| Formula | Space group | Functional | Result |
|---|---|---|---|
| Rh₃PdSn₂ | #26 | r²SCAN | rhodium 4d density of states at the Fermi energy per eV per rhodium atom 0.70; palladium 4d density of states at the Fermi energy per eV per palladium atom 0.28; tin 5s density of states at the Fermi energy per eV per tin atom 0.043; tin 5p density of states at the Fermi energy per eV per tin atom 0.17 |
| Ca₂Pd₄Ga₃Si | #115 | r²SCAN | calcium 3d density of states at the Fermi energy per eV per calcium atom 0.45; palladium 4d density of states at the Fermi energy per eV per palladium atom 0.30; gallium 4s density of states at the Fermi energy per eV per gallium atom 0.067; gallium 4p density of states at the Fermi energy per eV per gallium atom 0.60; silicon 3p density of states at the Fermi energy per eV per silicon atom 0.51 |
| Sr₆As₃O₂ | #139 | r2SCAN+rVV10 | strontium 4d density of states at the Fermi energy per eV per strontium atom 0.15; arsenic 4s density of states at the Fermi energy per eV per arsenic atom 0.002; arsenic 4p density of states at the Fermi energy per eV per arsenic atom 1.43; oxygen 2p density of states at the Fermi energy per eV per oxygen atom 0.090 |
| Sc₄Rh₅Ga | #123 | r²SCAN | scandium 3d density of states at the Fermi energy per eV per scandium atom 0.17; rhodium 4d density of states at the Fermi energy per eV per rhodium atom 0.23; gallium 4s density of states at the Fermi energy per eV per gallium atom 0.013; gallium 4p density of states at the Fermi energy per eV per gallium atom 0.22 |
| Mg₆AuIn₂ | #189 | r²SCAN | gold 5d density of states at the Fermi energy per eV per gold atom 0.030; indium 5s density of states at the Fermi energy per eV per indium atom 0.044; indium 5p density of states at the Fermi energy per eV per indium atom 0.76 |
| Pu2Ni2Sn | P4/mbm | r²SCAN | plutonium 6d density of states at the Fermi energy per eV per plutonium atom 0.42; plutonium 5f density of states at the Fermi energy per eV per plutonium atom 2.15; nickel 3d density of states at the Fermi energy per eV per nickel atom 0.43; tin 5s density of states at the Fermi energy per eV per tin atom 0.019; tin 5p density of states at the Fermi energy per eV per tin atom 0.28 |
| Hf₃Co₂Ga₄ | #174 | r²SCAN | hafnium 5d density of states at the Fermi energy per eV per hafnium atom 0.40; cobalt 3d density of states at the Fermi energy per eV per cobalt atom 0.49; gallium 4s density of states at the Fermi energy per eV per gallium atom 0.010; gallium 4p density of states at the Fermi energy per eV per gallium atom 0.20 |
| Nb₂Mn₃Fe | #194 | r²SCAN | niobium 4d density of states at the Fermi energy per eV per niobium atom 0.73; manganese 3d density of states at the Fermi energy per eV per manganese atom 0.61; iron 3d density of states at the Fermi energy per eV per iron atom 0.71 |
| CuIn₃Ga₃Ge₂ | #189 | r²SCAN | germanium 4p density of states at the Fermi energy per eV per germanium atom 0.39 |
| Sc₄PtAg₃ | #123 | r²SCAN | scandium 3d density of states at the Fermi energy per eV per scandium atom 0.84; platinum 5d density of states at the Fermi energy per eV per platinum atom 0.20; silver 4d density of states at the Fermi energy per eV per silver atom 0.071 |
| Hf₃Pt₄ | #148 | r²SCAN | hafnium 5d density of states at the Fermi energy per eV per hafnium atom 0.59; platinum 5d density of states at the Fermi energy per eV per platinum atom 0.17 |
| CuFeS₄ | #10 | r²SCAN | copper 3d density of states at the Fermi energy per eV per copper atom 0.47; iron 3d density of states at the Fermi energy per eV per iron atom 0.71; sulfur 3p density of states at the Fermi energy per eV per sulfur atom 0.24 |